Calculated properties

## Mg5Ag (R32)
r²SCAN results
mass density: 3.071 g/cm3
mean nearest-neighbour (NN) spacing: 3.055 Å
lattice constant a: 5.369 Å
cell length c: 14.91 Å
average distance from the Ag site to its 12 nearest neighbors: 3.074 Å

## AlNi$_2$ (No. 227)
optB88-vdW results
V/N: 12.2 Å³ per atom

## AgAl$_2$Cu$_3$ (No. 156)
SCAN results
electronic DOS in a window of about ±0.2 eV centered on the Fermi energy: 0.304 states/eV per atom

## BaCa$_2$Si$_6$ (No. 148)
GGA-PBEsol results
V/N: 22.3 Å³ per atom

## CoGeNiSi (No. 26)
GGA-PBEsol results
electronic DOS in a window of about ±0.2 eV centered on the Fermi energy: 0.367 states/eV per atom
G$_{VRH}$: 77.61 GPa
Hill-averaged Young's modulus: 203.9 GPa
Poisson's ratio (Hill): 0.314
longitudinal sound velocity v$_l$ (polycrystalline): 6.215 km s⁻¹
polycrystalline shear wave velocity: 3.239 km s⁻¹

## Ag$_4$SSe$_7$Si$_2$Zn$_2$ (No. 1)
GGA-PBEsol results
polycrystalline shear wave velocity: 1.857 km s⁻¹
elastic Debye temperature θ$_D$: 218.7 K

## Al$_3$As$_5$Ga$_2$ (No. 8), -0.8% uniaxial strain along [100]
GGA-PBEsol results
lowest optical phonon frequency at Γ (imaginary shown as negative): 68.81 cm⁻¹

## CdTe$_4$Zn$_3$ (No. 215), on the lattice of PbZn3Te4
SCAN results
calculated minimum direct band gap: 1.031 eV